Simulation summary

Q: What does DFT-r2SCAN give for 4H-SiC:S (P63mc, 1.56% of Si sites, [S] = 7.6×10²⁰ cm⁻³) (periodic array of neutral dopants, site beside 4 C (hexagonal), at the undoped r2SCAN lattice, site symmetry m) (remark: not checked against measurements; another form is close in energy, and other methods may prefer it)?
A: The mean nearest-neighbor distance of S is 2.003 Å, the shortest nearest-neighbor distance of S is 1.791 Å, the longest nearest-neighbor distance of S is 2.608 Å, the displacement of S from the lattice site is 0.60 Å, the mean nearest-neighbor distance of the replaced atom in the undoped host is 1.888 Å and the mean linear lattice strain if the cell were freed is 0.065 %.